Simulation summary

RPBE//rev-vdW-DF2 gives the elementary step COOH* + * → CO<sub>2</sub>* + H* on θ-CuAl<sub>2</sub>(001) with Al termination an activation energy (E<sub>a</sub>) relative to the adsorbed reactant state of 0.90 eV.

LC-ωPBE-D3(BJ)/SMD//B3LYP-D4 gives joint attack of aqueous HF and H<sub>3</sub>O⁺ on cluster-modeled low-k organosilicate (Si(CH<sub>3</sub>)(OH)<sub>2</sub>-OSiH<sub>3</sub>) with Si-O bond rupture (1 M pre-complexed etchant, +3 explicit H2O, associative route) (remark: this method missed its lab check; in ωB97M-V/SMD it lies below a neighboring minimum, so is no barrier from that side) a Gibbs free energy of TS3 (Si-O bond cleavage and H transfer) relative to the separated reactants at 25 °C of 44.7 kJ/mol.

HSE06 (relaxed in HSE06) gives hydrogen interstitial defect in amorphous In-Ga-Zn oxide of metal composition In:Ga:Zn = 5:1:6 (remark: a learned potential made the glass; not checked against measurements; in r2SCAN it would probably ionise first at some sites) a standard deviation over sites of the lowest single-hop migration barrier for H moving between metal atoms, charge state -1 of 0.38 eV.

transition-state theory on optB88-vdW//r2SCAN+rVV10 gives the reaction Mo(NMe2)4 → C8H23MoN4* + H* (by C-H scission, on the surface's metal atoms; Mo(NMe2)4 = tetrakis(dimethylamido)molybdenum) at a full inhibitor layer of aniline (bound by aniline → C6H6N* + ½ H2; 4.5 per nm²) on bare TiN(100) (1.78 nm² cell, gas at 10 Pa) (remark: not checked against measurements; from a constrained structure, not a true saddle; its electronic state is in doubt; the inhibitors move aside, over an unknown barrier; with estimated vibrations) a base-10 logarithm of the unimolecular rate constant from the adsorbed state in s⁻¹ at 250 °C of -32.9.

PBE0-D3(BJ)/SMD//B3LYP-D4 with no outer waters gives the displacement of 3 H<sub>2</sub>O from [Cu(H<sub>2</sub>O)<sub>6</sub>]²⁺(aq) by C<sub>2</sub>H<sub>2</sub>O<sub>2</sub>S²⁻(aq) to form [Cu(C<sub>2</sub>H<sub>2</sub>O<sub>2</sub>S)(H<sub>2</sub>O)<sub>3</sub>](aq) (ligand, in any protonation state: thioglycolate) (remark: the same calculation in ωB97M-V/SMD missed its lab check; the method's mean absolute error on like measurements is 8.8 log units) a log10 of the stability constant at 25 °C of 34.6.

r2SCAN-D4/SMD//B3LYP-D4 predicts that the aqueous Ga(OH)<sub>2</sub>(H<sub>2</sub>O)-AsH<sub>2</sub> + HCl reaction (Ga–As cleavage, GaAs cluster model) (explicit solvation by 3 extra waters, 1 molar etchant in preassociated form, direct channel, not via an adduct) (remark: this method missed its lab check; a lower path may exist; the metal has fewer neighbors than in many solids, so may react far more easily than its film; the metal may hold too few waters; ωB97M-V's barriers on metals are below measured ones) has a Gibbs free energy barrier at 25 °C (largest rise from the reactants or any preceding minimum, including off-path minima) of 76.6 kJ/mol and a log₁₀(k<sub>TST</sub>/s⁻¹) per bond (25 °C, [preassociated etchant] = 1 M) of -0.6.

RPBE//r2SCAN+rVV10 gives the reaction I(g) → I(surface) on I-covered Cu(111) at a coverage of 1.5 I atoms/nm², starting from the clean surface (0.66 nm² surface cell) (remark: r2SCAN+rVV10 missed its lab check) a mean energy change of the reaction on going from zero to this coverage of -2.18 eV.

r2SCAN-D4/SMD//B3LYP-D4 with 12 explicit outer waters gives [MoO<sub>2</sub>(C<sub>2</sub>HO<sub>4</sub>)<sub>2</sub>(H<sub>2</sub>O)<sub>2</sub>] = [MoO<sub>2</sub>(C<sub>2</sub>H<sub>2</sub>O<sub>4</sub>)(C<sub>2</sub>O<sub>4</sub>)(OH)]⁻ + H<sub>2</sub>O + H⁺ in water (ligand, in any protonation state: oxalate) (remark: the same calculation in ωB97M-V/SMD missed its lab check; the method's mean absolute error on like measurements is 2.6 log units; a species often fell apart among outer waters) a dissociation constant (pKa, 25 °C) of -7.8.

transition-state theory on HSE06-D3(BJ)//r2SCAN+rVV10 gives the reaction O-H* + Ru(tmm)(CO)3 → O-Ru(CO)3(tmm·H)* (Ru(tmm)(CO)3 = tricarbonyl(trimethylenemethane)ruthenium) at a full inhibitor layer of acetic acid (bound by AcOH + OH* → C2H3O2* + H2O; 4.5 per nm²), less one molecule per cell, on hydroxylated m-ZrO<sub>2</sub>(-111) with 4.5 bridging OH/nm² (surface cell area 1.33 nm², p = 10 Pa) (remark: not checked against measurements; the product can fall back, so it assumes a further step that takes 1 s; with estimated vibrations) a log10(r<sub>net</sub> / s⁻¹) per site at 150 °C, competing reactions neglected of -16.5, a log10(r<sub>net</sub> / s⁻¹) per site at 250 °C, competing reactions neglected of -15.9 and a log10(r<sub>net</sub> / s⁻¹) per site at 350 °C, competing reactions neglected of -15.5.

r2SCAN on PBEsol geometries predicts that Cl randomly substituted for N in dimolybdenum nitride (I4<sub>1</sub>/amd) (defect-to-lattice-site ratio 12.0:100, corresponding to 36% of the nitrogen positions) (remark: the perfect host distorts too; even the perfect host changes shape in PBEsol, so it may not keep this structure; the lattice partly rebuilt itself on relaxing; a cell changed shape, which a film might not allow; not fully relaxed) has a density of states at the Fermi level of 0.56 states/(eV atom).

ωB97X-D3(BJ) gives gaseous InCl3(NH3) (name: amminetrichloroindium) a vibrational zero-point energy of 1.147 eV, a harmonic wavenumber of the lowest-frequency vibration of 81 cm^-1 and a highest harmonic vibrational frequency of 3610 cm^-1.

HSE predicts that the gallium–iron complex (Ga<sub>Si</sub>–Fe<sub>i</sub>) in silicon-I (charge 0, spin 3/2, about C3v symmetry, nucleus: Si with 3 Si at 2.35 to 2.39 Å, 1 Ga at 2.44 Å and 1 Fe at 2.69 Å, 2.69 Å from the atom with the most spin, mean of 3 alike) (remark: the isotropic part lacks core polarization) has an isotropic hyperfine interaction with the ²⁹Si nucleus of -8.92 MHz and a ²⁹Si dipolar hyperfine coupling T (A∥ = a<sub>iso</sub> + 2T) of -1.07 MHz.

r2SCAN+rVV10 predicts that SiMe3(NMe2) adsorbed on Co(0001), with a full layer of H in fcc hollows (1.19 intact molecules per nm²) has a net QTAIM charge of the adsorbate of 0.01 e, a work function shift upon adsorption of -0.42 eV and a size of the Hirshfeld-partitioned spin moment on the adsorbed species of 0.01 μ_B.

rev-vdW-DF2//r2SCAN+rVV10 predicts that the etch step (*Ge)GeF3 + HF(g) → *GeH + GeF4(g) (HF breaking the last Ge-Ge back bond; once the site has reacted with 2 HF) on Ge(111) surface with each topmost Ge atom bonded to one H atom (1.25 nm² surface cell) (remark: not checked against measurements; may include the relief of strain in an etched pit; other bonds change too) has a relative energy of the adsorbed product state (separated reactants = 0) of 0.95 eV.

r2SCAN+rVV10 predicts that the etch step (*Ge)SiF3 + *Ge-F → *Ge + *Ge + SiF4(g) (SiF4 leaving, with a neighbour's F; once the site has reacted with 2 F2) on Si<sub>0.5</sub>Ge<sub>0.5</sub>(100)-(2×1) with its dimer atoms each bearing one F (one Si at the site coordinated before the step to F at 1.56, 1.59 and 1.59 Å and Ge at 2.36 Å, 1.22 nm² simulation cell) (remark: one random arrangement of the alloy) has a ZPE correction to the activation energy of -0.01 eV and a ΔZPE for the step to the separated products of -0.02 eV.

dielectric-dependent range-separated hybrid r2SCAN predicts that the in-layer Cu interstitial in free-standing InSe monolayer (remark: depends on the cell's size; the same atoms are lower as another defect; such values missed their lab check) has a (0/-1) CTL above the VBM of 2.56 eV, a (0/-1) CTL below the CBM of 0.62 eV and a defect level ε(0/-1) with respect to the vacuum level of -4.38 eV.

r2SCAN-D4//ωB97X-D3(BJ) gives the gas-phase dissociative ionization e⁻ + SiCl(OH)2 → Si(OH)2⁺ + Cl + 2 e⁻ (remark: not checked against measurements) a thermochemical reaction threshold ΔE(0 K) of 11.84 eV.

transition-state theory on HSE06-D3(BJ)//r2SCAN+rVV10 predicts that the reaction Ru(tmm)(CO)3 → Ru(tmm)(CO)2* + CO (Ru(tmm)(CO)3 = tricarbonyl(trimethylenemethane)ruthenium) at a full inhibitor layer of butanethiol (bound by BuSH + OH* → C4H9S* + H2O; 5.2 per nm²), less one molecule per cell, on non-crystalline InGaZnO<sub>4</sub> with 6.9 surface OH groups per square nanometer (surface cell area 1.16 nm², p = 10 Pa) (remark: not checked against measurements; a higher saddle may lie on the way; no saddle was found; one patch of a glass that a learned potential made; the products lie above the transition state; the slab has a lower form; with estimated vibrations) has a log10(r<sub>net</sub> / s⁻¹) per site at 150 °C, competing reactions neglected of -29.9, a log10(r<sub>net</sub> / s⁻¹) per site at 250 °C, competing reactions neglected of -24.2 and a log10(r<sub>net</sub> / s⁻¹) per site at 350 °C, competing reactions neglected of -20.4.

ωB97M-V//ωB97X-D3(BJ) gives the gas-phase dissociation ZrH2F⁺ → ZrH2 + F⁺ (remark: not checked against measurements) an energy of dissociation at 0 K of 16.85 eV.

PBEsol ΔSCF on r2SCAN+rVV10 geometries predicts that a surface Al atom (bonded to 6 Ni and 4 Al, and to I of the adsorbate; level with the adsorbate-free surface's top heavy atom; one of 2 alike) beside reacted TiI4 (split into I3Ti (on Ni) and I (on Al and Ni)) on clean NiAl(110) surface (adsorbate coverage of 1.08 per nm²) (remark: its lab check passed, but had no case like this; other products may be lower) has an Al 2p3/2 core-level shift with respect to the substrate line of 0.23 eV.

r2SCAN+rVV10 with spin–orbit coupling predicts that O on Sb's site in free-standing monolayer antimonene (buckled honeycomb) (remark: such values missed their lab check) has a (+1/0) CTL above the VBM of -0.39 eV, a (+1/0) CTL below the CBM of 1.62 eV, a defect level ε(+1/0) with respect to the vacuum level of -5.19 eV, a (0/-1) CTL above the VBM of 0.86 eV, a (0/-1) CTL below the CBM of 0.37 eV and a defect level ε(0/-1) with respect to the vacuum level of -3.94 eV.

r²SCAN gives ruthenium (Fm-3m) ([111] tensile deformation with full transverse and shear relaxation) (remark: past the first instability in r2SCAN) a lateral strain in the [1-10] direction at 20% elongation of -2.7 %, a lateral strain in the [1-10] direction at 22.5% elongation of -3.0 % and a lateral strain in the [1-10] direction at 25% elongation of -3.3 %.

GGA-PBEsol gives Hf<sub>0.5</sub>Zr<sub>0.5</sub>O<sub>2</sub> (polar orthorhombic Pca2₁) doped with Y on 6.25% of the cation sublattice and charge-balanced by vacancies on 1.56% of O sites ((001) film, +1% biaxial strain, one Hf<sub>15</sub>Zr<sub>15</sub>Y<sub>2</sub>O<sub>63</sub> SQS) (remark: not checked against measurements) a computed bandgap energy (counting any defect levels) of 3.39 eV.

transition-state theory on r2SCAN+rVV10 predicts that the reaction MoCl5 → MoCl4* + Cl* at a full inhibitor layer of aniline (bound by aniline → C6H6N* + ½ H2; 2.0 per nm²), less one molecule per cell, on clean W(110) (surface cell area 1.48 nm², p = 10 Pa) (remark: not checked against measurements; with estimated vibrations) has a log10 of the first-order pre-exponential factor for reaction of the adsorbed species in s⁻¹ at 400 °C of 13.2 and a base-10 logarithm of the unimolecular rate constant from the adsorbed state in s⁻¹ at 400 °C of 11.4.

HSE predicts that Mg on In's site in zinc-blende InSb (F-43m) (with the pure elements as reservoirs) (remark: an unsure finite-size correction; not checked against measurements) has an E<sub>form</sub> (E<sub>F</sub> at midgap) of 0.07 eV, a most stable charge state with the Fermi level at midgap of -1 e and a defect formation energy of the -1 charge state for E<sub>F</sub> at the valence band edge of 0.25 eV.

ωB97M-V//ωB97X-D3(BJ) predicts that gaseous AlCl(OH)2 (name: chlorodihydroxoaluminium) has an energy of the relaxed cation relative to the cation at the neutral geometry of -0.83 eV.

PBEsol ΔSCF on r2SCAN geometries gives a nitrogen-for-oxygen substitution (NO) in corundum (alumina) (charge +3, atom: N with 2 O at 1.49 to 1.51 Å and 3 Al at 2.09 to 2.27 Å, part of the defect) (remark: such values missed their lab check) a ΔE<sub>B</sub>(N 1s) relative to N_O (q = -1) of 8.48 eV.

scalar-relativistic ωB97M-V predicts that the Sc–In pair (neutral atoms, isolated) (head-on impact, CM-frame energies, lowest electronic state obtained) (remark: not checked against measurements) has a r<sub>min</sub>(E = 1 eV) of 2.239 Å, a r<sub>min</sub>(E = 3 eV) of 2.033 Å, a r<sub>min</sub>(E = 10 eV) of 1.722 Å, a r<sub>min</sub>(E = 30 eV) of 1.427 Å, a r<sub>min</sub>(E = 100 eV) of 1.105 Å and a r<sub>min</sub>(E = 300 eV) of 0.836 Å.

HSE predicts that the carbon–oxygen complex (CSi–ON) in β-silicon nitride (charge 0, spin 1/2, on the N site with 3 Si at a mean 1.73 Å, about Cs symmetry, nucleus: N with 1 C at 1.46 Å and 2 Si at 1.76 to 1.78 Å, 1.46 Å from the atom with the most spin, mean of 2 alike) (remark: the sign means little, as η is near 1) has an e²Qq/h (¹⁴N) of -3.57 MHz and a nuclear quadrupole coupling asymmetry η of 0.93.

DD-PBE0 on HSE06 geometries gives a tantalum-for-hafnium substitution (TaHf) in baddeleyite-type hafnium oxide (charge -1, spin 1, about C1 symmetry, nucleus: O with 2 Hf at 2.00 to 2.07 Å and 1 Ta at 2.11 Å, 2.11 Å from the atom with the most spin) an isotropic ¹⁷O hyperfine constant A<sub>iso</sub> of 3.33 MHz, an axial component of the ¹⁷O hyperfine tensor, (A∥ − A<sub>iso</sub>)/2 of -1.73 MHz, an eQV_zz/h at the ¹⁷O nucleus of -1.58 MHz and a spin density integrated over the atom's Voronoi cell of 0.085 electrons.

ωB97M-V/C-PCM//B3LYP-D4 with no outer waters and a literature proton hydration energy predicts that the reaction [MoO<sub>2</sub>Cl<sub>2</sub>(OH)(H<sub>2</sub>O)]⁻(aq) ⇌ [MoO<sub>3</sub>Cl<sub>2</sub>(H<sub>2</sub>O)]²⁻(aq) + H⁺(aq) (remark: the same calculation in ωB97M-V/SMD missed its lab check) has a dissociation constant (pKa, 25 °C) of 6.8.

r2SCAN-D4//ωB97X-D3(BJ) gives the gas-phase ion-pair formation e⁻ + Sb(vinyl)3 → Sb(vinyl)2⁺ + C2H3⁻ + e⁻ (remark: not checked against measurements) a thermochemical reaction threshold ΔE(0 K) of 9.21 eV.